Calculated properties

With DFT-r2SCAN, we obtain for KTlZrF₆ (P3̄1c) a distance to the next valence band of 0.31 eV.
Calculations on La2Se5 (Cmcm) with r2SCAN+rVV10 yield an electrons per atom (filled shells, La 5d) of 1.9, an electrons per atom (filled shells, La 4f) of 0.2, a band centre from the Fermi level (filled shells, La 4f) of -1.87 eV, an electrons per atom (filled shells, Se 4p) of 4.3 and a band centre from the Fermi level (filled shells, Se 4p) of -2.68 eV.
With r2SCAN+rVV10, we obtain for CsYbS₂ (R3̄m) an elastic constant (C11) of 82.5 GPa, an elastic constant (C12) of 21.5 GPa, an elastic constant (C13) of 27.2 GPa, an elastic constant (C33) of 93.2 GPa, an elastic constant (C44) of 25.7 GPa and an elastic constant (C14) of 10.2 GPa.
With r2SCAN+rVV10, we obtain for lanthanum chromium triantimonide (Pbcm) a states at the Fermi level of 0.43 per eV per atom.
Calculations on Y₂MnRh₃Ge₄ (P4̄m2) with DFT-r2SCAN yield a states at the Fermi level of 0.50 per eV per atom.
With DFT-r2SCAN, we obtain for Sc₄AuSnN₂ (P6̄m2) an interband ε2 (0.5 eV) of 48, an interband ε2 (0.75 eV) of 60, an interband ε2 (1 eV) of 38, an interband ε2 (1.25 eV) of 16, an interband ε2 (1.5 eV) of 15 and an interband ε2 (2 eV) of 11.
With DFT-r2SCAN, we obtain for NiGeS₃ (Amm2) a r2SCAN gap without the coupling of 0.65 eV.
Calculations on SrWF6 (P-1) with r2SCAN+U yield a net moment of 0.00 μB per atom.